{"compound": "O3Sr", "space_group": "Aea2", "method": "r²SCAN", "b-axis electron effective mass [m₀]": 0.88, "me* along c [m₀]": 1.7, "electron effective mass along the a axis [m₀]": 1.7}
{"compound": "Cs2H7KMg2", "space_group": "I4/mmm", "method": "r²SCAN", "me* (∥ ab) [m₀]": 0.72, "me* along c [m₀]": 5.7}
{"compound": "C5H6MnN8", "space_group": "Fdd2", "method": "r2SCAN+rVV10", "me* along c [m₀]": 2.9}
{"compound": "BaNbO6Pa", "space_group": "P-31c", "method": "r²SCAN", "me* (∥ ab) [m₀]": 5.7, "me* along c [m₀]": 34}
{"compound": "Ga2S2Se", "space_group": "Imm2", "method": "r²SCAN", "electron effective mass along the a axis [m₀]": 0.19, "me* along c [m₀]": 0.24, "b-axis electron effective mass [m₀]": 0.36}
{"compound": "Bi4Nb2O11", "space_group": "P-1", "method": "r²SCAN", "electron effective mass at 4° from the normal to the ac plane [m₀]": 0.76, "me* (4° from [001]) [m₀]": 2.2}
{"compound": "CaO2Zn", "space_group": "P3_121", "method": "r²SCAN", "me* (∥ ab) [m₀]": 0.42, "me* along c [m₀]": 0.39}
{"compound": "Na3SbSc2Se6", "space_group": "C2/m", "method": "r²SCAN", "effective mass of electrons at an angle of 11° to [101] [m₀]": 1.2, "effective mass of electrons at an angle of 14° to [10−1] [m₀]": 1.8, "b-axis electron effective mass [m₀]": 1.9}